Calculations on an O atom (bonded to 3 In and 1 Zn; 3.77 Å from the defect) at an O vacancy (charge +2; the missing O was bonded to 1 In and 3 Zn; nearest metals Zn at 1.9 Å, Zn at 2.1 Å, In at 2.6 Å, Zn at 2.9 Å and Ga at 3.3 Å) in amorphous phase of InGaZnO₄ (270 K/ps quench) with r²SCAN (remark: such values missed their lab check; a learned potential made the glass; includes a lasting rearrangement of the glass) yield a ¹⁷O quadrupole coupling C_Q (eQV_zz/h) of 1.84 MHz and a η (EFG) of 0.61.